DFT results

MgSnO3 in #161, neutral O vacancy defect, O-rich by r2SCAN => formation energy 4.75 eV
beta-Ga2O3, Zr-S pair (Zr_Ga–S_O) by HSE06 (remark: S_O–Zr_Ga(+5) may not be converged; the host may rearrange around S_O–Zr_Ga(+5)) => transition level above valence band (+5/+3) 0.98 eV, transition level below conduction band (+5/+3) 3.21 eV
Ba2Sn3O8 in #12, substitutional N on the O site, site 4i at 0.09 0 0.4 by r2SCAN with HSE06 band edges => emission width at 300 K (hole capture at charge -1) 0.56 eV
YAgSb2 in P4/nmm, (001) surface, ending in half a plane of Sb over Y by r2SCAN => tensile surface stress averaged over directions 0.3 N/m